Task: estimate the DFT-PBEsol result for CuLi2Pb in F-43m.
Answer: density 7.373 g/cm³, mean distance to the nearest neighbour 2.751 Å, lattice constant a 6.353 Å and mean distance from the Pb site to its 8 nearest neighbours 2.751 Å

Task: estimate the PET-MAD-S 1.6 (machine-learned potential) result for MoN3Ta2 in P-6m2.
Answer: lowest optical phonon at the zone centre (negative if imaginary) 105.6 cm⁻¹